Calculated properties

Br3 Cs1 Sr1 (space group P4/mbm, #127)
functional: PBEsol+D3
average volume per atom: 38.3 Å³/atom

Se8 Te3 W1 (space group R-3m, #166)
functional: rMS-RPBEl
remark: doubtful: the average over energy may be far from the value at the Fermi level itself, and can even change the other way
density of states within about 0.4 eV of the Fermi energy: 0.359 states/eV per atom

Be4CdSe5 (space group P3m1)
functional: SevenNet-0 (machine-learned potential)
remark: without LO-TO splitting
maximum zone-center phonon frequency (no LO-TO splitting): 512 cm^-1

Ga1 V1 Zn1 (space group P6₃/mmc, #194), at p = 6 GPa
functional: hybrid DFT (HSE06)
remark: doubtful
average volume per atom: 14.2 Å³/atom

C₄H₁₀N₂Se₄ (space group P2₁/c, #14)
functional: DFT (LDA)
remark: doubtful: it includes the strain energy of another functional's geometry
enthalpy of formation: -0.15 eV/atom

Hf1 Rh5 (space group Cmmm, #65)
functional: DFT-PBEsol
bulk modulus K: 258 GPa

F4 Ge1 (space group C2/c, #15), (010)-plane biaxial strain: +3%
functional: HSE06+D3
calculated direct band gap: 8.382 eV
energy difference ΔE with respect to the unstrained lattice: -0.131 meV/atom
⟨σ∥⟩ (tension positive): 0.424 GPa

Sn2 Ta1 Zr3 (space group P-3m1, #164)
functional: DFT-PBEsol
enthalpy of formation: -0.40 eV/atom